Q: What does RPA+rSE@PBEsol//r2SCAN+rVV10 give for trimethylaluminum (TMA) on Cl-terminated Si(111) (one Cl per top-layer Si atom) (coverage 0.87 per nm², intact) (remark: not checked against measurements; counts from the monomer, though the vapour can be largely dimers; at best metastable, as a reacted form is lower in r2SCAN+rVV10)?
A: The adsorption energy (negative if bound) is -0.37 eV.

Q: What does r2SCAN+rVV10 give for AlMe3 adsorbed on α-quartz SiO2(0001) with 9.7 F per nm² (coverage 0.70 per nm², intact) (remark: not checked against measurements; counts from the monomer, though the vapour can be largely dimers; at best metastable, as a reacted form is lower in r2SCAN+rVV10)?
A: The adsorption energy (negative if bound) is -0.46 eV.